Task: estimate the PBEsol result for HgGa$_2$O$_2$Se$_2$ in P1, #1.
Answer: Debye temperature from elastic constants 223.6 K

Q: What does AM05 give for BaPbAu$_2$As$_2$ in P$\bar{3}$m1, #164?
A: The near-Fermi-level density of states (DOS, window half-width ≈ 0.2 eV) is 0.119 states/eV per atom.

Task: estimate the PET-OMat-S (machine-learned potential) result for Sr3Ca3Ge10 in C2.
Answer: cell volume per atom 24.8 Å3/atom

Q: What does PBEsol give for Mg$_2$AgO$_6$Cl in R3, #146?
A: The formation energy per atom is -0.81 eV per atom.